Computed values

La2ScAlO6 (I4/m), +2% uniaxial strain along [100] | DFT (PBEsol) | hole conductivity effective mass (directional harmonic mean): 1.035 m0 | strain energy: 3.289 meV atom⁻¹ | stress along the uniaxial loading direction (positive for tension): 4.614 GPa
Y2HfGeO7 (Cm) | DFT (PBE) (remark: doubtful: it includes the strain energy of another functional's geometry) | ΔHf: -3.02 eV per atom
HfZr2GeO8 (P-4m2), at 8 GPa | DFT (PBEsol) | ΔV/V0: -3.936 %
Zr3Si3N8 (R3) | PET-OMat-S+D3(BJ) (machine-learned potential) | incompressibility: 152 GPa
TiW3 (Ama2) | r2SCAN meta-GGA | ΔHf: 0.07 eV per atom
Tl3AsS3 (R3m), +2.25% shear strain between [0001] and [11-20] | B3LYP | calculated smallest valence-to-conduction band gap at the same k-point: 1.860 eV
RuMo2Si6 (P-3m1), at 6 GPa | MACE-MPA-0 (machine-learned potential) | volume per atom: 14.3 Å^3/atom
SnS2, 2D slab, +0.75% biaxial strain in its plane | HSE06@PBE | ionization energy: 7.37 eV
GeSe, sheet, +0.75% biaxial strain in its plane | DFT (PBE) (remark: without LO-TO splitting) | highest Γ-point phonon frequency: 233 cm-1
ordered In0.5Ga0.5S (P3m1) | PET-OMat-S+D3(BJ) (machine-learned potential) | volume per atom: 23.7 Å^3/atom
orthorhombic La2TiO5, +2.4% uniaxial strain along [100] | DFT (PBEsol) | calculated energy gap: 3.38 eV
RuC2 (Pmmn) | DFT (PBEsol) | density of states within about 0.4 eV of the Fermi energy: 0.605 states/eV per atom